two-component LDA run on AsFeO4 in #2 finished: positron lifetime in the perfect crystal = 232 ps